Calculated properties

4H-silicon carbide, C–Sc complex (C_i–Sc_Si), 4H, Si(k) site, q = -2, S = 1/2, approx. Cs symmetry by r2SCAN on HSE06 geometries → net spin on all the C atoms 0.71 electrons, net spin on all the Sc atoms 0.12 electrons, net spin on all the Si atoms 0.17 electrons
diamond (carbon), Pt substitutional, +1 charge state, S = 1/2, near-C3v symmetry by HSE → net spin on all the C atoms 0.77 electrons, net spin on all the Pt atoms 0.23 electrons